Computed values

Crystal, Symmetry, Case, Theory, Mean density of states in a window of roughly ±0.4 eV centred on EF [states/eV per atom]
ScYAlN3, #164, at the lattice parameters of ScInAlN3, LDA (VWN), 0.028
La2W4SiGe3C2, #107, "ε_[110] = -0.8%, uniaxial", rev-vdW-DF2, 0.453